Simulation summary

With r2SCAN, we obtain for La2Ni4ZnSn3 (space group P-4m2) a density of states at the Fermi level with spin-orbit coupling of 0.68 per eV per atom.
Calculations on C24H34N2O2Si2 (space group P-1) with r²SCAN+rVV10 yield a calculated minimum direct band gap of 4.10 eV.
With r²SCAN+rVV10, we obtain for FrCmTe2 (space group P6_3/mmc) a total moment μ_tot of 0.00 μB per formula unit.
With r2SCAN, we obtain for Y6Zn2Ga (space group Immm) a Ga 4p orbital occupancy per atom of 2.7 and an occupied Ga 4p band center relative to the Fermi level of -1.66 eV.
Calculations on Pd2Sn (space group P6_3/mmc) with r2SCAN yield an energy width ΔE of the hyperbolic window of 0.25 eV and a mean imaginary dielectric constant ε₂ due to interband transitions at wavelengths of 800 to 2500 nm of 11.
Calculations on YFe4Al (space group F-43m) with r2SCAN yield an interband ε_2 at 0.5 eV of 123, an interband ε_2 at 0.75 eV of 92, an interband ε_2 at 1 eV of 34, an interband ε_2 at 1.25 eV of 22, an interband ε_2 at 1.5 eV of 21 and an interband ε_2 at 2 eV of 19.
Calculations on Sr2SeAt2 (space group P-3m1) with HSE06 yield a calculated minimum direct band gap of 3.71 eV, a calculated SOC-corrected band gap of 2.55 eV and a calculated SOC-corrected minimum direct gap of 2.85 eV.
Calculations on Th7Rh3 (space group P63mc) with r2SCAN yield a lightness (L*) of 86, an a* (CIELAB colour) of 0.00, a CIELAB b* of 7 and a CIELAB chroma C* of 7.